DFT-r2SCAN predicts that BiCu2O2(PO4) (Pnma) has a bulk-to-shear modulus ratio of 2.33, a longitudinal elastic wave velocity (vl) of 5.16 km/s, a transverse sound velocity of 2.70 km/s, a mean sound velocity vm of 3.02 km/s, a Debye characteristic temperature of 393 K and a glass limit of κ_lat of 1.1 W/(m K). DFT-r2SCAN gives K3NO4 (Pnma) a bulk-to-shear modulus ratio of 1.99, a longitudinal elastic wave velocity (vl) of 5.13 km/s, a transverse sound velocity of 2.81 km/s, a mean sound velocity vm of 3.14 km/s, a Debye characteristic temperature of 376 K and a glass limit of κ_lat of 0.97 W/(m K). r2SCAN+rVV10 gives Tl3OBr (P6_3/mmc) a bulk-to-shear modulus ratio of 2.29, a longitudinal elastic wave velocity (vl) of 2.28 km/s, a transverse sound velocity of 1.20 km/s, a mean sound velocity vm of 1.34 km/s, a Debye characteristic temperature of 134 K and a glass limit of κ_lat of 0.29 W/(m K). r2SCAN+U+rVV10 predicts that Cs3V2Cl9 (P63/mmc) has a bulk-to-shear modulus ratio of 1.93, a longitudinal elastic wave velocity (vl) of 2.86 km/s, a transverse sound velocity of 1.58 km/s, a mean sound velocity vm of 1.76 km/s, a Debye characteristic temperature of 172 K and a glass limit of κ_lat of 0.36 W/(m K). DFT-r2SCAN predicts that antifluorite Be2B (remark: metallic, and in good metals electrons carry most of the heat) has a bulk-to-shear modulus ratio of 1.22, a longitudinal elastic wave velocity (vl) of 12.4 km/s, a transverse sound velocity of 7.77 km/s, a mean sound velocity vm of 8.56 km/s, a Debye characteristic temperature of 1277 K and a glass limit of κ_lat of 3.9 W/(m K). As measured, it has a longitudinal speed of sound of 12 km/s (ceramic, ultrasonic velocity) and a transverse speed of sound of 8 km/s (ceramic, contains BeO and BeB2 impurities, some porosity). r2SCAN+U predicts that La2CoPdO6 (R-3) has a bulk-to-shear modulus ratio of 2.66, a longitudinal elastic wave velocity (vl) of 5.90 km/s, a transverse sound velocity of 2.95 km/s, a mean sound velocity vm of 3.31 km/s, a Debye characteristic temperature of 427 K and a glass limit of κ_lat of 1.2 W/(m K). DFT-r2SCAN gives Zr3TaZn8 (R3m) (remark: metallic, and in good metals electrons carry most of the heat) a bulk-to-shear modulus ratio of 1.60, a longitudinal elastic wave velocity (vl) of 5.22 km/s, a transverse sound velocity of 3.05 km/s, a mean sound velocity vm of 3.38 km/s, a Debye characteristic temperature of 399 K and a glass limit of κ_lat of 0.99 W/(m K). DFT-r2SCAN gives LaY2AlN (P4/mmm) (remark: metallic, and in good metals electrons carry most of the heat) a bulk-to-shear modulus ratio of 1.43, a longitudinal elastic wave velocity (vl) of 5.64 km/s, a transverse sound velocity of 3.40 km/s, a mean sound velocity vm of 3.76 km/s, a Debye characteristic temperature of 391 K and a glass limit of κ_lat of 0.85 W/(m K). DFT-r2SCAN gives SrAg2InAl (Imm2) (remark: metallic, and in good metals electrons carry most of the heat) a bulk-to-shear modulus ratio of 3.12, a longitudinal elastic wave velocity (vl) of 3.60 km/s, a transverse sound velocity of 1.71 km/s, a mean sound velocity vm of 1.92 km/s, a Debye characteristic temperature of 198 K and a glass limit of κ_lat of 0.47 W/(m K). r2SCAN+rVV10 gives AgSb4Se7 (P-3m1) (remark: metallic, and in good metals electrons carry most of the heat) a bulk-to-shear modulus ratio of 2.14, a longitudinal elastic wave velocity (vl) of 3.19 km/s, a transverse sound velocity of 1.71 km/s, a mean sound velocity vm of 1.91 km/s, a Debye characteristic temperature of 193 K and a glass limit of κ_lat of 0.42 W/(m K). r2SCAN+U predicts that Mn2Nb2O7 (C2/m) has a bulk-to-shear modulus ratio of 3.36, a longitudinal elastic wave velocity (vl) of 5.79 km/s, a transverse sound velocity of 2.67 km/s, a mean sound velocity vm of 3.01 km/s, a Debye characteristic temperature of 370 K and a glass limit of κ_lat of 1.1 W/(m K). DFT-r2SCAN gives Tm2Co2Al (Immm) (remark: metallic, and in good metals electrons carry most of the heat) a bulk-to-shear modulus ratio of 2.55, a longitudinal elastic wave velocity (vl) of 3.97 km/s, a transverse sound velocity of 2.01 km/s, a mean sound velocity vm of 2.26 km/s, a Debye characteristic temperature of 257 K and a glass limit of κ_lat of 0.65 W/(m K). DFT-r2SCAN gives Sr5Ga4 (C2/m) (remark: metallic, and in good metals electrons carry most of the heat) a bulk-to-shear modulus ratio of 1.72, a longitudinal elastic wave velocity (vl) of 3.36 km/s, a transverse sound velocity of 1.92 km/s, a mean sound velocity vm of 2.13 km/s, a Debye characteristic temperature of 199 K and a glass limit of κ_lat of 0.39 W/(m K). r2SCAN+U gives SrLaCoO4 (Cmcm) a bulk-to-shear modulus ratio of 1.69, a longitudinal elastic wave velocity (vl) of 6.66 km/s, a transverse sound velocity of 3.83 km/s, a mean sound velocity vm of 4.25 km/s, a Debye characteristic temperature of 542 K and a glass limit of κ_lat of 1.5 W/(m K). DFT-r2SCAN predicts that Bi2Cu2HfO4S2 (I4/mmm) has a bulk-to-shear modulus ratio of 2.22, a longitudinal elastic wave velocity (vl) of 4.73 km/s, a transverse sound velocity of 2.51 km/s, a mean sound velocity vm of 2.80 km/s, a Debye characteristic temperature of 343 K and a glass limit of κ_lat of 0.91 W/(m K). DFT-r2SCAN predicts that Y2AuZn (P4/mmm) (remark: metallic, and in good metals electrons carry most of the heat) has a bulk-to-shear modulus ratio of 1.95, a longitudinal elastic wave velocity (vl) of 4.05 km/s, a transverse sound velocity of 2.23 km/s, a mean sound velocity vm of 2.49 km/s, a Debye characteristic temperature of 261 K and a glass limit of κ_lat of 0.59 W/(m K). DFT-r2SCAN gives HfMn2 (R-3m) (remark: metallic, and in good metals electrons carry most of the heat) a bulk-to-shear modulus ratio of 0.73, a longitudinal elastic wave velocity (vl) of 4.34 km/s, a transverse sound velocity of 3.02 km/s, a mean sound velocity vm of 3.29 km/s, a Debye characteristic temperature of 392 K and a glass limit of κ_lat of 0.93 W/(m K). DFT-r2SCAN gives ScMgPdGa (F-43m) (remark: metallic, and in good metals electrons carry most of the heat) a bulk-to-shear modulus ratio of 2.62, a longitudinal elastic wave velocity (vl) of 4.90 km/s, a transverse sound velocity of 2.47 km/s, a mean sound velocity vm of 2.77 km/s, a Debye characteristic temperature of 318 K and a glass limit of κ_lat of 0.82 W/(m K). DFT-r2SCAN gives Sr7GeN6 (Pbcn) a bulk-to-shear modulus ratio of 1.60, a longitudinal elastic wave velocity (vl) of 5.03 km/s, a transverse sound velocity of 2.94 km/s, a mean sound velocity vm of 3.26 km/s, a Debye characteristic temperature of 365 K and a glass limit of κ_lat of 0.86 W/(m K). DFT-r2SCAN predicts that Nb5Cu4Ge4 (I4/m) (remark: metallic, and in good metals electrons carry most of the heat) has a bulk-to-shear modulus ratio of 2.03, a longitudinal elastic wave velocity (vl) of 5.91 km/s, a transverse sound velocity of 3.22 km/s, a mean sound velocity vm of 3.60 km/s, a Debye characteristic temperature of 434 K and a glass limit of κ_lat of 1.1 W/(m K). r2SCAN+U gives Ag2VO(P2O7) (P2_1/c) a bulk-to-shear modulus ratio of 2.60, a longitudinal elastic wave velocity (vl) of 4.88 km/s, a transverse sound velocity of 2.46 km/s, a mean sound velocity vm of 2.76 km/s, a Debye characteristic temperature of 353 K and a glass limit of κ_lat of 1.0 W/(m K). r2SCAN+U predicts that Fe2TiO4 (C2/c) has a bulk-to-shear modulus ratio of 3.13, a longitudinal elastic wave velocity (vl) of 6.95 km/s, a transverse sound velocity of 3.29 km/s, a mean sound velocity vm of 3.70 km/s, a Debye characteristic temperature of 493 K and a glass limit of κ_lat of 1.5 W/(m K). In experiments on Fe2TiO4 (spinel, Fd-3m), the longitudinal speed of sound is 5.68 km/s (polycrystal) and the transverse speed of sound is 2.33 km/s (polycrystal). DFT-r2SCAN gives Ca2TeO5 (C2/c) a bulk-to-shear modulus ratio of 1.81, a longitudinal elastic wave velocity (vl) of 6.40 km/s, a transverse sound velocity of 3.61 km/s, a mean sound velocity vm of 4.02 km/s, a Debye characteristic temperature of 511 K and a glass limit of κ_lat of 1.4 W/(m K). DFT-r2SCAN predicts that Ti2VRh (P4/mmm) (remark: metallic, and in good metals electrons carry most of the heat) has a bulk-to-shear modulus ratio of 2.30, a longitudinal elastic wave velocity (vl) of 6.02 km/s, a transverse sound velocity of 3.16 km/s, a mean sound velocity vm of 3.53 km/s, a Debye characteristic temperature of 426 K and a glass limit of κ_lat of 1.1 W/(m K). r2SCAN+rVV10 gives K3Gd(C2O4)3·3H2O (P-1) a bulk-to-shear modulus ratio of 2.50, a longitudinal elastic wave velocity (vl) of 4.27 km/s, a transverse sound velocity of 2.18 km/s, a mean sound velocity vm of 2.44 km/s, a Debye characteristic temperature of 320 K and a glass limit of κ_lat of 0.93 W/(m K). DFT-r2SCAN predicts that Al2GeO4F2 (Pnma) has a bulk-to-shear modulus ratio of 1.52, a longitudinal elastic wave velocity (vl) of 8.09 km/s, a transverse sound velocity of 4.79 km/s, a mean sound velocity vm of 5.30 km/s, a Debye characteristic temperature of 730 K and a glass limit of κ_lat of 2.1 W/(m K). DFT-r2SCAN gives Zn2AlCr3Se8 (R-3m) a bulk-to-shear modulus ratio of 2.00, a longitudinal elastic wave velocity (vl) of 4.91 km/s, a transverse sound velocity of 2.69 km/s, a mean sound velocity vm of 3.00 km/s, a Debye characteristic temperature of 324 K and a glass limit of κ_lat of 0.75 W/(m K). DFT-r2SCAN predicts that PdPt2Cu (Imma) (remark: metallic, and in good metals electrons carry most of the heat) has a bulk-to-shear modulus ratio of 2.92, a longitudinal elastic wave velocity (vl) of 4.50 km/s, a transverse sound velocity of 2.18 km/s, a mean sound velocity vm of 2.45 km/s, a Debye characteristic temperature of 300 K and a glass limit of κ_lat of 0.83 W/(m K). DFT-r2SCAN predicts that TaNbCrMn (P4mm) (remark: metallic, and in good metals electrons carry most of the heat) has a bulk-to-shear modulus ratio of 2.24, a longitudinal elastic wave velocity (vl) of 5.64 km/s, a transverse sound velocity of 2.98 km/s, a mean sound velocity vm of 3.34 km/s, a Debye characteristic temperature of 407 K and a glass limit of κ_lat of 1.1 W/(m K). DFT-r2SCAN gives NbCu3 (Pmmn) (remark: metallic, and in good metals electrons carry most of the heat) a bulk-to-shear modulus ratio of 3.00, a longitudinal elastic wave velocity (vl) of 5.38 km/s, a transverse sound velocity of 2.58 km/s, a mean sound velocity vm of 2.91 km/s, a Debye characteristic temperature of 367 K and a glass limit of κ_lat of 1.1 W/(m K). DFT-r2SCAN predicts that Ta5Mo4 (P-3m1) (remark: metallic, and in good metals electrons carry most of the heat) has a bulk-to-shear modulus ratio of 3.52, a longitudinal elastic wave velocity (vl) of 4.77 km/s, a transverse sound velocity of 2.16 km/s, a mean sound velocity vm of 2.44 km/s, a Debye characteristic temperature of 284 K and a glass limit of κ_lat of 0.77 W/(m K). DFT-r2SCAN gives lisitsynite (KSi2BO6) a bulk-to-shear modulus ratio of 1.17, a longitudinal elastic wave velocity (vl) of 6.92 km/s, a transverse sound velocity of 4.37 km/s, a mean sound velocity vm of 4.81 km/s, a Debye characteristic temperature of 621 K and a glass limit of κ_lat of 1.6 W/(m K).